DFT results

## amorphous Ga-Zn-O with Ga:Zn = 1:1, O atom (bonded to 2 Ga and 1 Zn; 3.29 Å from the defect) at an O vacancy with one H 2.2 Å away (charge -1; as H on metal; the missing O was bonded to 1 Ga and 3 Zn; the metals nearest to the vacant site are Ga at 1.5 Å, Zn at 1.7 Å, Zn at 1.8 Å, Zn at 2.0 Å and Ga at 3.3 Å)
LAK on r2SCAN geometries results
remark: such values missed their lab check; a learned potential made the glass; metals trap two of the electrons
¹⁷O quadrupole coupling C_Q (eQV_zz/h): 5.06 MHz

## a-InGaZnO (In:Ga:Zn = 2:2:1), hydroxyl's O at interstitial H (charge +1)
r2SCAN ΔSCF results
remark: a learned potential made the glass; without the cell's charged background, about 0.2 eV higher per unit of positive charge; some sites include a lasting rearrangement of the glass
O 1s BE shift vs. the defect-free film's O mean (average of the 4 sites with 3 In as bonded neighbors): 1.07 eV

## amorphous In-Ga-Zn oxide (In:Ga:Zn = 3:1:1), O atom (neighbours Zn at 1.90 Å (which has 4 O), Zn at 1.91 Å (5 O), In at 2.01 Å (4 O); 1.8 Å from the defect) at an O vacancy with one H 4.0 Å away (charge -1; as H on metal; the missing O was bonded to 2 In and 2 Zn; the metals nearest to the vacant site are Ga at 1.6 Å, In at 1.6 Å, Zn at 2.1 Å, Ga at 3.2 Å and Zn at 3.4 Å)
HSE06 on r2SCAN geometries results
remark: such values missed their lab check; a learned potential made the glass; it may ionize in a larger cell; metals trap two of the electrons, and in HSE06 such forms are almost never as stable as charge +1
¹⁷O quadrupole coupling C_Q (eQV_zz/h): 5.37 MHz
electric field gradient asymmetry parameter: 0.15

## N_Si defect near the SiO₂/4H-SiC(112̄0) interface after nitridation of the SiO₂, interface 1, depth 2.3 Å on the 4H-SiC side
r2SCAN results
remark: one site in one model; includes a wider rearrangement of the stack; the same calculation in HSE06 missed its lab check
trap energy ET − EV for the +1/0 transition, with EV of 4H-SiC: 1.37 eV